formula, case, method, remark, energy of the saddle point relative to the starting site (without zero-point energy) [eV]
O diffusion into the Al-terminated NiAl(100) surface, "the most weakly bound atom of an adsorbed layer of 10.6 O atoms/nm² (7 per cell), with the others left on the surface, from its most stable site up to 2.15 Å deep to that 2.15 to 4.3 Å deep", r2SCAN+rVV10 on rescaled rev-vdW-DF2 geometries, "not checked against measurements; the layer reconstructs the surface, and other reconstructions may be lower; a whole plane shifted sideways, so it may depend on the slab's size; metastable, as a structure with a displaced host atom lies lower; the saddle leads to a state with a displaced host atom; not the effective barrier, as the route passes a lower minimum that would trap the atom", 1.83
Cl out-diffusion at the Si-terminated C49-TiSi2(021) surface, "axes a < c < b, 1.2 Cl atoms/nm², from its most stable site up to 2.37 Å deep to that on the surface", RPBE on rescaled rev-vdW-DF2 geometries, "not checked against measurements; the real surface would probably be partly covered by its own adatoms; metastable, as a structure with a displaced host atom lies over 1 eV lower; the saddle leads to a state with a displaced host atom; not the effective barrier, as the route passes a lower minimum that would trap the atom", -0.01
outward migration of atomic phosphorus at the aluminum-terminated (110) surface of Al3Ta, "1.4 P atoms/nm², from its most stable site 2.15 to 5 Å deep to that on the surface", BEEF-vdW on rescaled rev-vdW-DF2 geometries, "not checked against measurements; metastable, as a structure with a displaced host atom lies over 1 eV lower; the saddle leads to a state with a displaced host atom; not the effective barrier, as the route passes a lower minimum that would trap the atom", 0.30
silicon outdiffusion at the rhodium (111) surface, "1.8 Si atoms/nm², from its most stable site 2.15 to 4.3 Å deep to that on the surface", BEEF-vdW on rescaled rev-vdW-DF2 geometries, "not checked against measurements; metastable, as a structure with a displaced host atom lies lower; the saddle leads to a state with a displaced host atom; not the effective barrier, as the route passes a lower minimum that would trap the atom", 0.30
inward O diffusion at Pd(100), "1.6 O atoms/nm², from its most stable site up to 2.15 Å deep to that 2.15 to 4.3 Å deep", rev-vdW-DF2, "not checked against measurements; not the effective barrier, as the route passes a lower minimum that would trap the atom", 1.39
inward diffusion of O at the Al/Ir-terminated IrAl(110) surface, "the most weakly bound atom of an adsorbed layer of 5.9 O atoms/nm² (3 per cell), with the others left on the surface, from its most stable site up to 2.15 Å deep to that 2.15 to 4.3 Å deep", rev-vdW-DF2, "not checked against measurements; metastable, as a structure with another adatom moved lies lower; the saddle leads to a state with another adatom moved; not the effective barrier, as the route passes a lower minimum that would trap the atom", 1.70
inward diffusion of B at the Ni/Si-terminated NiSi(010) surface, "axes b < a < c, 1.7 B atoms/nm², from its most stable site up to 2.15 Å deep to that 2.15 to 4.3 Å deep", RPBE on rescaled rev-vdW-DF2 geometries, "not checked against measurements; a host atom moved far off its site; metastable, as a structure with a displaced host atom lies over 1 eV lower; the saddle leads to a state with a displaced host atom; not the effective barrier, as the route passes a lower minimum that would trap the atom", 0.58
diffusion of subsurface H toward the stepped Ir(211) surface, "the most weakly bound atom of an adsorbed layer of 15.1 H atoms/nm² (11 per cell), with the others left on the surface, from its most stable site 2.15 to 4.3 Å deep to that up to 2.15 Å deep", rev-vdW-DF2, "not checked against measurements; not the effective barrier, as the route passes a lower minimum that would trap the atom", 0.23